beta-FeB (Pnma), (001) surface, 6.0 Å film by PET-OMat-S (machine-learned potential) -> γ_surf 2.82 J m⁻²
NiCu2 (#71), (010) facet, thickness t = 8.8 Å by PET-OMat-S (machine-learned potential) -> γ_surf 1.91 J m⁻²
Al3PAs2 (#156), (11-20) facet, thickness t = 4.0 Å by PBE+D3 (remark: doubtful: it includes the strain energy of another functional's geometry) -> γ_surf 0.76 J m⁻²
Li2AgP (P63/mmc), (0001) surface, 15.3 Å film by PBEsol -> γ_surf 0.54 J m⁻²
W2Mo (#164), (10-10) facet, thickness t = 3.9 Å by PBE (remark: doubtful: it includes the strain energy of another functional's geometry) -> γ_surf 3.57 J m⁻²
V4GaS8 (F-43m), (001) surface, 14.4 Å film by r2SCAN (remark: doubtful: it includes the strain energy of another functional's geometry) -> γ_surf 0.36 J m⁻²
Sr2ZrTiO6 (#87), (100) facet, thickness t = 8.5 Å by PBE -> γ_surf 0.97 J m⁻²
KAgSb2S4 (#5), (100) facet, thickness t = 13.6 Å by PBE+D4 (remark: doubtful: it includes the strain energy of another functional's geometry) -> γ_surf 0.21 J m⁻²
Hf2VCN2 (#44), (010) facet, thickness t = 6.6 Å by r²SCAN+rVV10 (remark: doubtful: it includes the strain energy of another functional's geometry) -> γ_surf 1.70 J m⁻²
pretulite (ScPO4), (110) facet, thickness t = 4.7 Å by PBE (remark: doubtful: it includes the strain energy of another functional's geometry) -> γ_surf 0.69 J m⁻²
GaAl2P3 (#44), (100) facet, thickness t = 5.8 Å by BLYP+D3(BJ) (remark: doubtful: it includes the strain energy of another functional's geometry) -> γ_surf 1.34 J m⁻²
Ta2WMoN4 (Cm), (010) surface, 7.6 Å film by PBEsol -> γ_surf 1.44 J m⁻²
GaAl4As3Sb2 (#160), (11-20) facet, thickness t = 6.2 Å by MACE-MPA-0 (machine-learned potential) -> γ_surf 0.52 J m⁻²
HfTaC2 (#166), (11-20) facet, thickness t = 9.7 Å by PBE -> γ_surf 3.46 J m⁻²
ZnSe, (110) facet, thickness t = 8.0 Å by PBEsol -> γ_surf 0.41 J m⁻²; vs experiment: surface energy = 0.6 J/m² ((110) face, fracture energy, fracture experiments)
zinc-blende FeN (F-43m), (110) surface, 9.0 Å film by revPBE (remark: doubtful) -> γ_surf 1.33 J m⁻²
CsCl-type RuTi, (110) facet, thickness t = 10.9 Å by revPBE (remark: doubtful: it includes the strain energy of another functional's geometry) -> γ_surf 2.48 J m⁻²
AgCu2Sn (P21/m), (010) surface, 6.7 Å film by PBE -> γ_surf 0.72 J m⁻²
YVAl6 (#107), (100) facet, thickness t = 4.0 Å by PET-OMat-S (machine-learned potential) -> γ_surf 1.27 J m⁻²
rock-salt ZrN, (001) facet, thickness t = 9.1 Å by PBEsol -> γ_surf 1.66 J m⁻²
α-AlF3 (R-3c), (10-10) surface, 5.7 Å film by PET-OMat-S (machine-learned potential) -> γ_surf 0.84 J m⁻²
ZrGeO4 (I-4m2), (100) surface, 7.7 Å film by optB86b-vdW (remark: doubtful: it includes the strain energy of another functional's geometry) -> γ_surf 1.02 J m⁻²
TaRuN (#129), (100) facet, thickness t = 7.6 Å by PBE -> γ_surf 2.50 J m⁻²
WCu5 (#182), (10-10) facet, thickness t = 3.9 Å by r2SCAN (remark: doubtful: it includes the strain energy of another functional's geometry) -> γ_surf 1.94 J m⁻²